| Compound | Space group | System | Method | Remark | Substitution energy [eV] |
|---|---|---|---|---|---|
| Ga2SeS | #156 | point defect Te_S (site 1 of 2), 1 out of 8 | PBE+D3(BJ) | - | 0.95 |
| Al4HfZrC5 | Cm | Cl substituting for C (site 5 of 5), 1 in 15 | PET-OMAD-S (machine-learned potential) | - | -0.83 |
| In2NAs | R3m | O substituting for N, under -2% of biaxial strain in the (0001) plane (on the ordered crystal's own axes), 1 in 7 | PBE+D3(BJ) | doubtful: it includes the strain energy of another functional's geometry | -2.31 |
| Mg3Zn3S5Se | #156 | point defect Li_Zn (site 3 of 3), 1 out of 9 | r2SCAN meta-GGA | - | 0.53 |
| Ge3Sb2Se6 | #8 | point defect Sn_Sb (site 1 of 2), 1 out of 6 | rVV10 | - | -0.79 |
| C15 MgZn2 | #227 | point defect Ga_Zn, 1 out of 16 | DFT (PBE) | doubtful | 0.26 |
| WMoSSe3 | #156 | point defect As_Se (site 3 of 3), 1-in-12 doping, with -2% equibiaxial strain parallel to (0001) | PBE+D3(BJ) | - | 1.52 |
| Ge2Si | #11 | point defect P_Si, 1 out of 8 | DFT-LDA | doubtful | 0.22 |